the reaction Ru(C6H6)(chd)* + O* → Ru(chd)* + cyclo[CH(O)CHCHCHCHCH]* on Ru(0001) (chd: 1,3-cyclohexadiene) was studied in harmonic transition-state theory on optB88-vdW//rev-vdW-DF2 (remark: the same calculation in rev-vdW-DF2 missed its lab check on barriers; the path may rise further; only an estimate, as no saddle converged), where its log10 of the forward rate constant in site⁻¹ s⁻¹ at 200 °C and unit coverages equals 0.7, its log10 of the forward rate constant in site⁻¹ s⁻¹ at 300 °C and unit coverages equals 2.7, its log10 of the forward rate constant in site⁻¹ s⁻¹ at 400 °C and unit coverages equals 4.2 and its log₁₀(k_−1/s⁻¹), reverse step, per site with θ = 1 for each reacting adsorbate, T = 300 °C equals -7.0. CC(O)CC(C)O* → CC(C)O* + CCO* on Mo(321) was studied in harmonic transition-state theory on rev-vdW-DF2 (remark: this method missed its lab check on barriers), where its log10(kf/s⁻¹) at 200 °C equals 1.5, its log10(kf/s⁻¹) at 300 °C equals 3.7, its log10(kf/s⁻¹) at 400 °C equals 5.2 and its log₁₀(k_−1/s⁻¹), reverse step, per site with θ = 1 for each reacting adsorbate, T = 300 °C equals 1.0.